Computed values

amorphous Si3N4 with 4.3 NH2 and 4.3 NH per nm², carrying the product of N-H* + Ru(EtCp)(dmpd) → N-Ru(EtCp)* + Hdmpd, reaction Ru(EtCp)* + H2 → RuH* + EtCpH, cell footprint 1.16 nm² / r2SCAN+rVV10 (remark: not checked against measurements; a lower path may exist; its edge-sharing tetrahedra may be unusually reactive; one patch of a glass that a learned potential made; the precursor's own reaction is doubtful; the reference surface relaxed to a lower form; the slab has a lower form; the surface rearranged as it relaxed) / transition-state level, with the zero of energy at the separated reactants 0.62 eV
gas-phase reaction SeMeCl → SeCl + Me / CCSD(T)//PBE0-D3(BJ) / BDE at 298 K 257.6 kJ/mol
non-crystalline Ga-Zn oxide of metal composition Ga:Zn = 5:1, O atom (bonded to 2 Ga and 2 Zn; 3.89 Å from the defect) at an O vacancy holding two H (charge +2; as one H on metal and a hydroxyl; the missing O was bonded to 3 Ga; nearest metals Ga at 1.8 Å, Ga at 1.9 Å, Ga at 2.2 Å, Ga at 3.4 Å and Ga at 3.7 Å) / HSE06 on r2SCAN geometries (remark: such values missed their lab check; a learned potential made the glass) / ¹⁷O C_Q 3.27 MHz
Cd:ZrO2 in the antipolar Pbca phase, 9.38 cation% Cd, with compensating V_O on 4.69% of O sites, unstressed, disorder represented by a single Zr29Cd3O61 quasirandom cell / DFT (LDA) (remark: not checked against measurements) / min(a_pc, b_pc, c_pc) 5.014 angstrom / length of the middle pseudocubic axis 5.079 angstrom / longest edge of the pseudocubic cell 5.164 angstrom
amorphous Al2O3 with 7.2×10¹⁴ F atoms/cm², reaction Al* + F* + Sn(acac)2(g) → Al(acac)* + SnF(acac)(g) at a top Al atom (originally bonded to 2 O and 2 F), simulation cell with a 1.11 nm² cross-section parallel to the surface / rev-vdW-DF2//r2SCAN+rVV10 (remark: not checked against measurements; one patch of a glass that a learned potential made; the surface is metastable, as it has a lower form) / ΔE_uptake of the ligand -0.86 eV
amorphous In-Ga-Zn-O (In:Ga:Zn = 1:4:1), In atom (neighbours O at 2.03, 2.09, 2.10, 2.19 and 2.28 Å; nearest metal Zn at 3.12 Å; 4.41 Å from the defect) at an O vacancy holding two H (charge +1; as H2; the missing O was bonded to 3 Ga; nearest metals Ga at 1.9 Å, Ga at 2.4 Å, Ga at 2.8 Å, Ga at 3.0 Å and Ga at 3.2 Å) / LAK on r2SCAN geometries (remark: not checked against measurements; a learned potential made the glass; the isotropic part lacks core polarization; this form is never the stable one in HSE06) / Fermi contact term for ¹¹⁵In 79.0 MHz / principal ¹¹⁵In hyperfine coupling constant of least magnitude 76.0 MHz / principal hyperfine parameter A_ii of ¹¹⁵In (second largest in magnitude) 77.0 MHz / principal value of A(¹¹⁵In) with the largest magnitude 85.0 MHz
Rh-on-Rh(111) thermal ALD (precursor: Rh(COD)(acac), reactant: (CH3)2NNH2), doses: 10 Pa for 2 s then 100 Pa for 10 s, with 5 s purges, acac: acetylacetonate, cod: 1,5-cyclooctadiene / a mean-field microkinetic model on RPBE//rev-vdW-DF2 (worse than guessing on published processes) (remark: this model missed its lab check; the model has no sink for the precursor's carbon, so any that stays limits growth; no growth of Rh; that may be false, as this functional puts deposition too far uphill) / net Rh deposition per ALD cycle at 100 °C 0.00 atoms/nm² / net Rh deposition per ALD cycle at 200 °C 0.00 atoms/nm² / net Rh deposition per ALD cycle at 300 °C 0.00 atoms/nm² / net Rh deposition per ALD cycle at 400 °C 0.00 atoms/nm²
SiO2 on (111) silicon, mean line of the regular Si atoms inside the amorphous SiO2 in a stack / HSE06 ΔSCF (remark: one small model of the interface; the frozen core made Si's shifts 12% too large in test molecules; includes this model's interface dipole) / Si 2p XPS peak shift towards higher binding energy from the average position inside the elemental silicon 3.85 eV